Simulation summary

Within LAK on r²SCAN geometries, a Zn atom (bonded to 4 O; to 5 O without the defect; 2.43 Å from the defect) at an O vacancy (charge 0; the missing O was bonded to 3 In and 1 Zn; nearest metals In at 2.0 Å, Zn at 2.4 Å, In at 2.5 Å, In at 2.5 Å and In at 3.0 Å) in amorphous In-Ga-Zn-O (In:Ga:Zn = 1:3:6) (remark: such values missed their lab check; a learned potential made the glass; it may ionize in a larger cell) is found to have a quadrupole coupling C_Q of ⁶⁷Zn of 21.8 MHz.
Within LAK on r²SCAN geometries, a Zn atom (bonded to 4 O; 3.17 Å from the defect) at an O vacancy with one H 2.6 Å away (charge -1; as H on metal; the missing O was bonded to 3 In and 1 Zn; the metals nearest to the vacant site are In at 1.8 Å, Zn at 2.3 Å, In at 2.3 Å, In at 2.6 Å and Zn at 2.8 Å) in amorphous In-Ga-Zn-O (In:Ga:Zn = 2:1:3) (remark: such values missed their lab check; a learned potential made the glass; it may ionize in a larger cell; metals trap two of the electrons, and in HSE06 such forms are almost never as stable as charge +1) is found to have a quadrupole coupling C_Q of ⁶⁷Zn of 24.2 MHz.
Within r²SCAN, a Zn atom (bonded to 4 O; 3.72 Å from the defect) at an O vacancy holding one H (charge +1; as H on metal; the missing O was bonded to 1 Ga and 3 Zn; nearest metals Ga at 1.9 Å, Zn at 2.1 Å, Zn at 2.7 Å, Ga at 2.8 Å and Zn at 3.1 Å) in amorphous Ga-Zn mixed oxide with a molar Ga-to-Zn ratio of 1:1 (remark: such values missed their lab check; a learned potential made the glass) is found to have a quadrupole coupling C_Q of ⁶⁷Zn of -15.4 MHz and a field-gradient asymmetry η of 0.89.
A Zn atom (neighbours O at 1.93, 1.98, 2.02 and 2.11 Å; nearest metal Ga at 2.75 Å; 2.3 Å from the defect) at interstitial H (charge +1; as a hydroxyl; nearest metals Zn at 2.3 Å, Zn at 2.6 Å, In at 2.7 Å, Ga at 2.7 Å and Zn at 2.7 Å) in melt-quenched amorphous InGaZnO$_4$ (quench rate 270 K/ps) was studied in LAK on r²SCAN geometries (remark: such values missed their lab check; a learned potential made the glass), where its quadrupole coupling C_Q of ⁶⁷Zn equals 21.7 MHz and its field-gradient asymmetry η equals 0.67.
Within r²SCAN, a Zn atom (bonded to 4 O; 3.59 Å from the defect) (the higher in coupling of 2 such) at an O vacancy (charge +2; the missing O was bonded to 1 In and 3 Zn; nearest metals Zn at 2.4 Å, Zn at 2.5 Å, Zn at 2.7 Å, Zn at 3.1 Å and In at 3.1 Å) in amorphous In-Zn oxide (In:Zn = 1:5) (remark: such values missed their lab check; a learned potential made the glass; includes a lasting rearrangement of the glass) is found to have a quadrupole coupling C_Q of ⁶⁷Zn of 24.4 MHz and a field-gradient asymmetry η of 0.58.
A Zn atom (bonded to 4 O; 2.89 Å from the defect) at interstitial H (charge -1; as H on metal; nearest metals Zn at 1.7 Å, In at 1.9 Å, Zn at 2.2 Å, In at 2.5 Å and Zn at 2.9 Å) in amorphous In-Zn mixed oxide with a molar In-to-Zn ratio of 1:3 was studied in r²SCAN (remark: such values missed their lab check; a learned potential made the glass; usually not the lowest form at this charge; the sign means little, as η is near 1), where its quadrupole coupling C_Q of ⁶⁷Zn equals -15.5 MHz and its field-gradient asymmetry η equals 0.96.
A Zn atom (bonded to 4 O; 3.28 Å from the defect) at interstitial H (charge +1; as a hydroxyl; nearest metals Zn at 2.3 Å, Zn at 2.5 Å, In at 2.7 Å, In at 2.7 Å and In at 2.7 Å) in amorphous In-Zn mixed oxide with a molar In-to-Zn ratio of 1:2 was studied in r²SCAN (remark: such values missed their lab check; a learned potential made the glass), where its quadrupole coupling C_Q of ⁶⁷Zn equals 17.8 MHz and its field-gradient asymmetry η equals 0.86.
A Zn atom (bonded to 3 O; to 4 O without the defect; 1.63 Å from the defect) at an O vacancy (charge 0; the missing O was bonded to 1 In, 1 Ga and 2 Zn; nearest metals Ga at 1.4 Å, Zn at 1.6 Å, Zn at 1.7 Å, In at 2.7 Å and Zn at 3.3 Å) in amorphous In-Ga-Zn-O (In:Ga:Zn = 5:1:6) was studied in HSE06 on r²SCAN geometries (remark: such values missed their lab check; a learned potential made the glass), where its quadrupole coupling C_Q of ⁶⁷Zn equals 18.6 MHz.
Within HSE06 on r²SCAN geometries, a Zn atom (bonded to 4 O; to 5 O without the defect; 2.70 Å from the defect) at interstitial H (charge -1; as H on metal; nearest metals Zn at 1.7 Å, Zn at 1.8 Å, Zn at 2.7 Å, Zn at 3.0 Å and Zn at 3.3 Å) in amorphous Ga-Zn mixed oxide with a molar Ga-to-Zn ratio of 1:2 (remark: such values missed their lab check; a learned potential made the glass; usually not the lowest form at this charge; includes a lasting rearrangement of the glass) is found to have a quadrupole coupling C_Q of ⁶⁷Zn of 31.3 MHz.
Within HSE06 on r²SCAN geometries, a Zn atom (bonded to 4 O at 1.90 to 2.11 Å) in amorphous In-Zn mixed oxide with a molar In-to-Zn ratio of 2:1 (non-defective cell, melt-quench realization 7) (remark: such values missed their lab check; a learned potential made the glass; the sign means little, as η is near 1) is found to have a quadrupole coupling C_Q of ⁶⁷Zn of -22.8 MHz.
Within LAK on r²SCAN geometries, a Zn atom (neighbours O at 1.88, 1.91 and 2.03 Å; nearest metal Ga at 3.14 Å; 2.59 Å from the defect) at an O vacancy (charge +2; the missing O was bonded to 2 Ga and 1 Zn; nearest metals Ga at 2.1 Å, Ga at 2.5 Å, Zn at 2.6 Å, Ga at 2.9 Å and Ga at 3.3 Å) in amorphous Ga-Zn mixed oxide with a molar Ga-to-Zn ratio of 5:1 (remark: such values missed their lab check; a learned potential made the glass; includes a lasting rearrangement of the glass) is found to have a quadrupole coupling C_Q of ⁶⁷Zn of 42.8 MHz and a field-gradient asymmetry η of 0.66.
Within HSE06 on r²SCAN geometries, a Zn atom (neighbours O at 1.94, 1.97, 2.05 and 2.49 Å; H at 1.73 Å; nearest metal Ga at 2.87 Å; 1.73 Å from the defect) at an O vacancy holding two H (charge 0; as two H on metals; the missing O was bonded to 2 In and 1 Ga; nearest metals In at 1.8 Å, Ga at 2.0 Å, In at 2.9 Å, Zn at 3.1 Å and In at 3.3 Å) in amorphous In-Ga-Zn oxide (In:Ga:Zn = 3:1:1) (remark: such values missed their lab check; a learned potential made the glass; includes a lasting rearrangement of the glass) is found to have a quadrupole coupling C_Q of ⁶⁷Zn of 11.4 MHz and a field-gradient asymmetry η of 0.35.